With HSE06 on r²SCAN geometries, we obtain for Co_i in amorphous Si<sub>4</sub>O<sub>5</sub>N<sub>2</sub> (most stable site in each amorphous cell, cell-averaged) (remark: not checked against measurements; a learned potential made the glass) a transition level above valence band (+2/+1) of 1.64 eV.